First-principles data

r²SCAN gives KYSn₂O₆ (#38) (started as Amm2) an average volume per atom of 13 Å3/atom.

PW91 predicts that Hg₂AsI (#156) has an average volume per atom of 31 Å3/atom.